Computed values

heterostructure of SiO2 on 4H-SiC with (11-20) substrate orientation, Si atom (bonded to 2 O at 1.64 Å, 1 C at 2.01 Å and 1 Si at 2.48 Å; 1.6 Å from the defect's centre; 1.3 Å into the amorphous SiO2 from the interface) at an O vacancy (charge 0; 1.7 Å into the amorphous SiO2 from the interface) in a stack / r2SCAN ΔSCF on HSE06 geometries (remark: atoms' shifts narrowly missed their lab check; one small model of the interface; the frozen core made Si's shifts 12% too large in test molecules) / defect-induced shift in the Si 2p binding energy of the same atom -0.83 eV
SiH2I2 on Si-terminated NiSi2(111) with 1.7 preadsorbed PF3 per nm², supercell area of 1.15 nm² / rev-vdW-DF2 (remark: an adsorbed state may be short-lived) / q_Bader(ads) 0.00 e / change in surface work function after adsorption -0.03 eV / upper end of the adsorbate's harmonic vibrational spectrum 2180 cm-1
gaseous Ir(hfac)(C2H4), name: (ethylene)(hexafluoroacetylacetonato)iridium / G0W0@ωB97X-D3(BJ)//ωB97X-D3(BJ) (remark: not checked against measurements) / E_B of occupied level 1 (numbered from the HOMO, degenerate levels grouped) 7.8 eV / E_B of occupied level 2 (numbered from the HOMO, degenerate levels grouped) 8.2 eV / E_B of occupied level 3 (numbered from the HOMO, degenerate levels grouped) 8.7 eV / E_B of occupied level 4 (numbered from the HOMO, degenerate levels grouped) 9.2 eV / E_B of occupied level 5 (numbered from the HOMO, degenerate levels grouped) 10.4 eV / E_B of occupied level 6 (numbered from the HOMO, degenerate levels grouped) 11.0 eV
bare bixbyite-type Y2O3(111), reaction YCl3(N2H4)2* + 3 H* (on O) → Y vacancy holding 3 H + YCl3(N2H4)2(g) at a top Y atom (originally bonded to 5 O), 1.94 nm² supercell / rev-vdW-DF2//r2SCAN+rVV10 (remark: not checked against measurements; a state may be metastable) / E_des(etch product) 5.66 eV
alpha-cristobalite SiO2 (101) surface carrying 4.9 × 10¹⁴ single silanols/cm², band of the Si-O stretch of OH bonded to Si (mixed with the bend of OH bonded to Si; motion of the slab's own bonds; 8 modes per cell) at the reacting site before the step O-H* + HfCl4 → O-HfCl3* + HCl, 1.6 nm² surface cell / PBEsol (remark: not checked against measurements) / out-of-plane IR intensity per cell 510 km/mol
N occupying a lattice site of Si with additional H near the interface between a film of Si3N4 and its Si(001) substrate, distance from interface 2 into the Si: 9.0 Å / TASK (remark: one site in one model; shallow levels aren't counted; the passivant doesn't stay bonded at the defect) / stable defect charge state q from VBM to CBM of Si 0.00 e
dissociation of adsorbed HI into adsorbed H and I on Ru(0001) with 9.8 preadsorbed CO per nm², supercell area of 1.02 nm² / harmonic transition-state theory on RPBE//rev-vdW-DF2 (remark: the saddle is mainly another motion than the bond's breaking; the reactant is unbound in this method, so this means little) / log10(k_f/s⁻¹) at 200 °C 12.1 / log10(k_f/s⁻¹) at 300 °C 12.3 / log10(k_f/s⁻¹) at 400 °C 12.4
F_O in amorphous In-Ga oxide (In:Ga = 2:1), O site originally coordinated by Ga (1.83 Å) and two In (2.03 and 2.11 Å) / r²SCAN (remark: a learned potential made the glass; not checked against measurements; one site in one model) / Fermi level, counted upwards from the conduction band minimum, at which the ion takes two electrons and parts into a neutral O vacancy and a distant ion (charge +1) 0.99 eV
hydroxyl-terminated anatase TiO2(001) (4.7 μ1-OH nm⁻²) after HF adsorption at 4.7 nm⁻², 1.28 nm² supercell / r2SCAN+rVV10 (remark: a rebuilt layer, which a real surface needn't reach) / valence band maximum of the slab's upper half relative to vacuum -7.07 eV / lowest empty level of the top half of the slab, measured from vacuum -4.37 eV
cleavage of the Ge–Sn bond by aqueous F⁻ in the GeH2(OH)-SnH3 cluster model of GeSn, adduct-free direct pathway, 1 M etchant, 3 added explicit waters / PBE0-D3(BJ)/SMD//B3LYP-D4 (remark: this method missed its lab check) / log₁₀(k_TST/s⁻¹) per bond (25 °C, [etchant] = 1 M) -8.8
o-hafnium(IV) oxide (space group No. 29), Sr incorporated on the Hf sublattice next to C incorporated on the O sublattice, most stable configuration of each charge state / r²SCAN (remark: not checked against measurements) / (0/+1) charge transition level above the VBM 2.57 eV / pressure derivative of the (+1/0) level position above the valence-band maximum -8 meV/GPa / pressure coefficient of the depth of the (+1/0) charge transition level below the conduction band edge 19 meV/GPa
O3 on clean Ni(100), undissociated, 1.04 molecules/nm² / vdW-DF2 (remark: at best metastable, as a reacted form is lower in r2SCAN+rVV10) / d_min(O_ads-Ni_surf) 1.93 Å